Q: What does rigid-ion Morse (force field) give for TiSiO4 (C2) (+0.5% biaxial strain in the (001) plane)?
A: The energy relative to the unstrained structure is 0.599 meV atom⁻¹ and the average in-plane stress (σ_xx + σ_yy)/2 (tensile > 0) is 0.968 GPa.

Q: What does PET-OMat-S (machine-learned potential) give for CoRu2Ni (P3m1)?
A: The elastic tensor component C44 is 97.17 GPa, the Poisson's ratio (Hill) is 0.283, the v_L (polycrystal) is 6.024 km/s, the shear sound speed (polycrystalline) is 3.312 km/s and the θ_D from elastic constants is 473.3 K.